Calculated properties

Y2IrSi (Amm2, orthorhombic); r²SCAN; states at the Fermi level: 0.57 per eV per atom
La2AuZn5 (Cmcm, orthorhombic); r²SCAN; states at the Fermi level: 0.61 per eV per atom
CrNi5Rh6 (Cmmm, orthorhombic); r²SCAN; states at the Fermi level: 0.96 per eV per atom
LaSnSe (P4/nmm, tetragonal); r²SCAN+rVV10; states at the Fermi level: 0.51 per eV per atom
Mg6Pd5Pt (Cmmm, orthorhombic); r²SCAN; states at the Fermi level: 0.29 per eV per atom
La4CS3 (P2/c); r²SCAN; states at the Fermi level: 0.39 per eV per atom
Ta7Mo (R-3m, rhombohedral); r²SCAN; states at the Fermi level: 1.06 per eV per atom
Y8Ag2Ga (C2/m, monoclinic); r²SCAN; states at the Fermi level: 0.59 per eV per atom
NbCu2 (P6/mmm, hexagonal); r²SCAN; states at the Fermi level: 0.25 per eV per atom
Ba6Pt3Ag (P2_1/m, monoclinic); r²SCAN; states at the Fermi level: 0.64 per eV per atom
Hf3Cu4Ga4 (Immm, orthorhombic); r²SCAN; states at the Fermi level: 0.29 per eV per atom
Rh5CuIn6 (P2/m, monoclinic); r²SCAN; states at the Fermi level: 0.40 per eV per atom
Ti2Pt3Cu2 (C2/m); r²SCAN; states at the Fermi level: 0.49 per eV per atom
La2InSn (Amm2, orthorhombic); r²SCAN; states at the Fermi level: 0.52 per eV per atom
C14 PrMn2 (P6_3/mmc, hexagonal); r²SCAN; states at the Fermi level: 0.63 per eV per atom
Lu3BC3 (Cmcm, orthorhombic); r²SCAN; states at the Fermi level: 0.11 per eV per atom
Cr2RuC (R3m, rhombohedral); r²SCAN; states at the Fermi level: 0.73 per eV per atom
NpPN (Cmcm, orthorhombic); r²SCAN; states at the Fermi level: 0.53 per eV per atom
Ba2CuAu3As4 (P-4m2, tetragonal); r²SCAN; states at the Fermi level: 0.41 per eV per atom
Sr2GaSnBi (Pmmn, orthorhombic); r²SCAN+rVV10; states at the Fermi level: 0.20 per eV per atom
Zr2Ti2BiAs (I4mm, tetragonal); r²SCAN; states at the Fermi level: 0.57 per eV per atom
Fe4RhPd4 (I4/mmm, tetragonal); r²SCAN; states at the Fermi level: 0.52 per eV per atom
Sc2Mg5In (Amm2); r²SCAN; states at the Fermi level: 0.58 per eV per atom
Y4GeN3 (P6_3/mmc, hexagonal); r²SCAN; states at the Fermi level: 0.14 per eV per atom